1. YMg6Ag6 [Immm, no. 71]: r²SCAN Y 4d partial density of states at the Fermi level per eV per Y atom 1.71, Ag 4d partial density of states at the Fermi level per eV per Ag atom 0.039
2. Rb2PuBr6 [Fm-3m, no. 225]: r2SCAN+U Rb 4p orbital occupancy per atom 6.0, Rb 4p-band center vs. VBM (occupied states) -9.61 eV, Pu 6d orbital occupancy per atom 2.4, Pu 5f orbital occupancy per atom 4.9, Pu 5f-band center vs. VBM (occupied states) -1.65 eV, Br 4p orbital occupancy per atom 5.4